First-principles data

* clean (110) surface of molybdenum, C atom (bonded to N and 3 C; one of 2 alike) of intact adsorbed Mo(NtBu)2(NMe2)2, surface coverage 0.65 nm⁻²: r2SCAN+rVV10 (remark: at best metastable, as a reacted form is lower) d(C–N) 1.48 Å, smallest bonded C–C distance 1.53 Å, longest C–C bond length 1.54 Å, height h above the top non-H atom of the adsorbate-free slab 3.5 Å